Calculated properties

According to DFT-LDA, a (001)-oriented surface of GaHg in P2₁3, No. 198 (8.6-Å-thick slab) (remark: doubtful) has a density of states N(E) averaged over approximately EF ± 0.2 eV of 0.289 states/eV per atom.
According to GGA-PBEsol, a (110)-oriented surface of HfTi₂N₃ in I4/mmm, No. 139 (4.3-Å-thick slab) has an electron work function of 2.61 eV.
According to GGA-PBE, TiWSi4 in F222 has a density of states N(E) averaged over approximately EF ± 0.4 eV of 0.348 states/eV per atom.
According to r²SCAN, the (110) surface of LiAg2Cd in Fm-3m (9.1 Å film) has an electron work function of 3.98 eV.